DFT results

a rearranged form of α-cristobalite SiO2(101) with NH2, after adsorbing 2.5 HCl per nm² (1.63 nm² cell) was studied in r2SCAN+rVV10 (remark: from a provisional projection; the surface is metastable, as it has a lower form), where its mean ICOHP per H–N bond, added H with 1 N neighbours equals -8.34 eV and its mean ICOBI per H–N bond, added H with 1 N neighbors equals 0.78.